Calculated properties

## (100)-oriented tetragonal ZrTaC2 surface [P4/nmm, No. 129], 8.0 Å film
r2SCAN results
density of states within about 0.2 eV of the Fermi level: 0.284 states/eV per atom